Simulation summary

## reaction Ru(MeCp)2(g) + 10/3 HCHO(g) → Ru(s) + 6 C2H2(g) + 10/3 CO(g) + 13/3 H2(g)
rev-vdW-DF2 results
remark: this method missed its lab check, putting depositions too far uphill
ZPE-uncorrected reaction energy (electronic energies only): 15.53 eV
Gibbs reaction energy at 200 °C, all gases at 1 bar each: 7.50 eV
Gibbs reaction energy at 300 °C, all gases at 1 bar each: 6.10 eV
Gibbs reaction energy at 400 °C, all gases at 1 bar each: 4.69 eV